optB88-vdW//rev-vdW-DF2 predicts that the elementary step SiBr2Cl2* + * → SiBrCl2* + Br* on tetragonal MoSi2(112) with Si termination (remark: the same calculation in rev-vdW-DF2 missed its lab check) has a forward barrier Ea,fwd, referenced to the adsorbed reactant of 0.41 eV and a transition-state energy referenced to the vapor-phase reactant of -0.19 eV.
r²SCAN gives F bound to the Au vacancy in Al2Au in Fm-3m (F coordinated by 2 Al) a ħω_min of the three F normal modes (frozen host) of 18 meV, an energy quantum of the second-highest of the three localised fluorine vibrations with the host held fixed of 40 meV and an energy of the highest of the three local vibrational modes of F in a frozen host lattice of 46 meV.